Simulation summary

1. monoclinic CoNi3Pt2 (C2/m): r²SCAN net spin moment 0.8 μB/atom
2. Rb2NaTmF6 (I4/m): r²SCAN optical dielectric constant calculated with r2SCAN 2.06
3. tetragonal BaAs2N4 (I422): HSE ΔEf 0.1 eV/atom
4. orthorhombic PbSi2O5 (Pnma): r²SCAN net spin moment 0.0 μB/atom
5. tetragonal CaPt2Al2 (I4/mmm), (001) surface: r²SCAN surface formation energy 1.3 J/m²
6. orthorhombic LaAcO2Te (Cmcm): HSE ΔEf -3.2 eV/atom
7. trigonal Li2MgO2 (P-3m1): DD-r2SCANH theoretical electronic band gap 8.9 eV
8. Th13O14Te12 (I4/mmm), face: (1 1 14): r2SCAN+rVV10 ⟨γ⟩_Wulff 0.56 J/m², relative area of the most exposed facet family in the Wulff construction 66 %, flatness of the equilibrium crystal shape 4.17, elongation of the Wulff shape 1, sphericity of the equilibrium crystal shape 0.67, E_f of a 5 nm nanoparticle -2.897 eV/atom
9. SnGeO2F4 (P-1), (001) surface: HSE06, as a correction to r2SCAN+rVV10 IP_HSE06 11.71 eV, HSE06 electron affinity 6.94 eV
10. rhombohedral Cs3Ga6IrS12 (R3): r²SCAN net spin moment 0.0 μB/atom
11. Mg5InRhSn11O30 (Cm), (130) surface: r²SCAN surface formation energy 0.9 J/m²
12. tetragonal DyCu4Al8 (I4/mmm), face: (0 0 1): r²SCAN proportion of the equilibrium crystal habit covered by {001} faces 1 %
13. V3ReFeSb (Amm2): r²SCAN K0 130 GPa
14. CsSc2ThTe2 (P-3m1): r²SCAN K0 35 GPa
15. triclinic ordered ZnIn0.75Ga0.25AsTe (P1): r2SCAN+rVV10 ρ_calc 5.63 g/cc, energy above the lowest-energy combination of other phases 41 meV/atom, cohesive energy 2.91 eV/atom
16. cubic Hf3Ru4Bi (Im-3m), (110) surface: RPBE (remark: on the HfRu side of (110), next to Hf and Ru) RPBE activation energy for N2 dissociation from the gas phase 0.11 eV, activation barrier Ea for N2(ads) dissociation calculated with the RPBE functional 1.01 eV, DFT-RPBE transition state energy for dissociative chemisorption of N2 0.11 eV, final-state energy EFS for N2 dissociation (adjacent fragments, RPBE) -1.56 eV
17. tetragonal HgCd35Te28Se8 (P-4m2): r2SCAN+rVV10 K0 42 GPa
18. Cu2CdGeTeS3 (Cm), (001) surface: r²SCAN (remark: may be polar) surface formation energy 0.8 J/m²
19. tetragonal Tl4TiO4 (I-4): r²SCAN optical dielectric constant calculated with r2SCAN 6.56
20. rhombohedral MgWN2 (R3m): r²SCAN ρ_calc 10.02 g/cc, cohesive energy 5.85 eV/atom
21. triclinic Ca3Al2Te2O12 (P1), ion: Cu, by: interstitial, directions: 1: r2SCAN (on a learned potential's structures, which DFT didn't relax again where its forces were small, with any size correction from that potential's own relaxations) diffusion barrier of interstitial copper along the most favourable path 4.12 eV
22. orthorhombic Ba2AgO3 (Immm): r2SCAN+rVV10 V/N 18 Å^3/atom
23. Zn2In3Sn2N7 (P3), (0001) surface: r2SCAN+rVV10 surface formation energy 1.7 J/m²
24. rhombohedral Ti4Mo3Co (R-3m), (11-23) surface: r²SCAN surface formation energy 2.5 J/m²
25. MnGe7V8O32 (Fmm2): r2SCAN+U maximum local magnetic moment 2.67 μ_B, Js 0.00 T, ferromagnetic stabilization energy relative to the lowest competing magnetic order -1 meV per magnetic atom
26. tetragonal SrPd2Si2 (I4/mmm), (103) surface: learned potential, on a structure that it relaxed and DFT didn't E_ads(H) from an ML potential on its own relaxed geometry without DFT relaxation -0.22 eV, ML-potential ΔE_ads(CO) on the ML-relaxed, not DFT-relaxed, structure -0.48 eV, E_ads(H) − E_ads(CO) (ML potential energies and geometry, not DFT-relaxed) 0.25 eV
27. tetragonal Ag8Ru8O27 (P-4m2): r²SCAN ΔEf -0.7 eV/atom
28. filled skutterudite BaRu4Sb12: r²SCAN V/N 24 Å^3/atom
29. hexagonal YHf2 (P6/mmm), (10-12) surface: r²SCAN surface formation energy 1.7 J/m²
30. monoclinic Cs2InCr2HfSe8 (C2/m): r²SCAN V/N 31 Å^3/atom
31. hexagonal ordered NiGa0.25Al0.75 (P6/mmm): r²SCAN ρ_calc 5.80 g/cc, energy above the lowest-energy combination of other phases 125 meV/atom, cohesive energy 4.50 eV/atom, DOS(EF) 0.35 per eV per atom
32. monoclinic Hg2Be2AuAlTe6 (C2): r2SCAN+rVV10 K0 53 GPa